- GaInP2 (space group P3m1), -1.5% biaxial strain in the (0001) plane: PET-OMAD-S (machine-learned potential) V/N 22.2 Å3/atom
- MnSi6 (space group Cmcm): TM (remark: doubtful: it includes the strain energy of another functional's geometry) heat of formation 0.05 eV atom⁻¹
- NiPt2Ti3Si3 (space group P3m1): GGA-PBEsol hole conductivity effective mass (directional harmonic mean) 1.880 mₑ, GH 78.92 GPa, E_Hill 205.9 GPa, C11 287.1 GPa, C12 124.5 GPa
- TiMo3Se4Te4 (space group Pm): rev-vdW-DF2 density of states within about 0.4 eV of the Fermi energy 0.423 states/eV per atom